Computed values

orthorhombic Al3Cu4 (space group Cmcm, orthorhombic), (001) slab by r2SCAN => work function 4.68 eV
Ir2PtGe7 (space group I4/mmm), (211) surface by r2SCAN => work function 4.56 eV
tetragonal BiY2O (space group P4/nmm, tetragonal), (110) slab by r2SCAN => work function 2.69 eV
tetragonal In6Co3Te (space group I4/mmm, tetragonal), (100) slab by r2SCAN => work function 4.37 eV
hexagonal NbP (space group P63/mmc, hexagonal), (20-21) slab by r2SCAN => work function 4.19 eV
cubic Tc2TiSi (space group Fm-3m, cubic), (210) slab by r2SCAN => work function 4.10 eV
TiSi2-type TiGe2, (100) slab by PBEsol => work function 4.58 eV
orthorhombic Y3Si4 (space group Cmcm, orthorhombic), (114) slab by r²SCAN+rVV10 => work function 3.56 eV
tetragonal Al2La3O7 (space group I4/mmm, tetragonal), (102) slab by r2SCAN => work function 2.49 eV
cubic OsRuTi2 (space group Fm-3m, cubic), (221) slab by r2SCAN => work function 3.99 eV
NiCu4Be4Tl (space group P4/nmm), (001) surface by r2SCAN => work function 3.96 eV
tetragonal Ag2WV4Ti (space group P4/nmm, tetragonal), (001) slab by r2SCAN => work function 4.39 eV